First-principles data

compound; space group; system; functional; computed bandgap energy [eV]
FrRbAg₂Te₂; P3̄m1, trigonal; +1.12% shear strain between [11-20] and [1-100]; GGA-PBEsol; 0.35